Computed values

| Compound | Symmetry | System | Theory | Remark | Result |
|---|---|---|---|---|---|
| Mg6Au3Sn | P4/mmm | - | PBEsol | - | volume 19.3 Å³ per atom |
| K2Hf3O8 | P21/m | - | r²SCAN0 | - | energy of formation -3.04 eV per atom |
| CsB2PO6 | Pna21 | nonmagnetic calculation | r2SCAN | - | volume 13.4 Å³ per atom |
| Hf2Be3O7 | P-421m | - | r2SCAN | - | bulk modulus 207 GPa |
| Be3Li4B3 | Im-3m | - | r2SCAN | - | density 1.54 g/cm³; energy above competing phases 254 meV/atom; cohesive energy 3.52 eV/atom; states at Fermi level 0.23 per eV per atom |
| BaRbSb | Pnma | - | r2SCAN | - | volume 45.9 Å³ per atom |
| Ga4CdSb4Se | R3m | (11-20)-oriented surface | r²SCAN+rVV10 | - | surface energy 0.64 J/m² |
| SnGa5KP6 | R3m | (11-26)-oriented surface | r2SCAN | may be polar | surface energy 0.82 J/m² |
| TlInF6 | P1 | - | r2SCAN | - | electronic permittivity by r2SCAN 2.92 |
| LaThAs2 | R-3m | - | r²SCAN+rVV10 | - | density 7.71 g/cm³; energy above competing phases -4 meV/atom; cohesive energy 5.90 eV/atom; states at Fermi level 0.40 per eV per atom |
| GeTe3 | P4/mmm | - | G0W0 from r²SCAN | - | lifetime of electrons at 2 eV by G0W0 10.8 fs; inelastic mean free path of electrons at 2 eV by G0W0 15.8 nm; inelastic mean free path of electrons at 5 eV by G0W0 2.8 nm; lifetime of holes at 2 eV by G0W0 9.4 fs; inelastic mean free path of holes at 2 eV by G0W0 9.2 nm |
| BePaCSb | P4/nmm | - | HSE06 | - | calculated band gap 0.34 eV |
| hexagonal gallium monophosphide | - | temperature: 300, mass of: P, mass: 74.9 | Boltzmann equation in the hybrid HSE06, with P's mass set to 74.9 | - | mean lattice thermal conductivity at 300 K by the Boltzmann equation in HSE06, with one element's mass changed 52.94 W/(m K); lattice thermal conductivity in its best direction at 300 K by the Boltzmann equation in HSE06, with one element's mass changed 53.73 W/(m K); lattice thermal conductivity in its worst direction at 300 K by the Boltzmann equation in HSE06, with one element's mass changed 51.35 W/(m K); ratio of the best direction's lattice thermal conductivity to the worst's at 300 K by the Boltzmann equation in HSE06, with one element's mass changed 1.05; mean lattice thermal conductivity with one isotope of each element at 300 K by the Boltzmann equation in HSE06, with one element's mass changed 54.69 W/(m K); mean width of the phonons, as a share of their frequency, at 300 K by the Boltzmann equation in HSE06, with one element's mass changed 0.33 % |
| AsS2 | P21 | - | r²SCAN+rVV10 | - | lattice thermal conductivity in its best direction at 300 K by the Boltzmann equation in r2SCAN 2.37 W/(m K) |
| MgCdZn2As4 | P21 | (10-2) surface | r2SCAN | - | surface energy 0.63 J/m² |
| cubic VCsF3 | - | - | HSE06 | - | calculated least direct gap 5.01 eV; density 5.07 g/cm³; energy above competing phases 19 meV/atom |
| Rb3BSe3 | P63/m | (0001)-oriented surface | r2SCAN | - | ionization potential 4.18 eV |
| CuPS | Pnma | (100)-oriented surface | r2SCAN | - | surface energy 0.47 J/m² |
| LiGeNbO5 | Pnma | - | HSE06 | - | calculated least direct gap 5.42 eV; calculated band gap with spin-orbit coupling 5.24 eV |
| NiZnSe2 | Pmm2 | - | r2SCAN | - | largest atomic moment 1.31 μB; magnetisation 0.00 T; lead of parallel spins over the best other order -72 meV per magnetic atom |
| Th3YC2As2 | R-3m | - | r2SCAN | - | density 8.86 g/cm³; energy above competing phases 16 meV/atom; states at Fermi level 0.20 per eV per atom |
| yttrium cyanamide | C2/m | - | HSE06 | - | calculated least direct gap 3.77 eV |
| Mn2LaKO6 | Fm-3m | - | r²SCAN+U | - | density 5.84 g/cm³; energy above competing phases 69 meV/atom |
| aluminum fluoride oxide | R3m | - | r²SCAN+rVV10 | - | energy of formation -3.37 eV per atom |